We ran a learned potential, in random cells that it relaxed and DFT didn't on AgZnGaS3 (space group Cm, no. 8) (pair: Ag Zn) and found that its E_ord (MLIP energies, cells relaxed with the MLIP and not DFT) is 29 meV atom⁻¹.
We ran a learned potential, in random cells that it relaxed and DFT didn't on monoclinic AlNbO4 (space group C2/m, no. 12) (pair: Al Nb) and found that its E_ord (MLIP energies, cells relaxed with the MLIP and not DFT) is 113 meV atom⁻¹.
We ran a learned potential, in random cells that it relaxed and DFT didn't on Zr6ZnIn5 (space group Cmmm, no. 65) (pair: In Zn) and found that its E_ord (MLIP energies, cells relaxed with the MLIP and not DFT) is 2 meV atom⁻¹.
We ran a learned potential, in random cells that it relaxed and DFT didn't on Sn2Sb2Te5 (space group P-3m1) (pair: Sb Sn) and found that its E_ord (MLIP energies, cells relaxed with the MLIP and not DFT) is 11 meV atom⁻¹.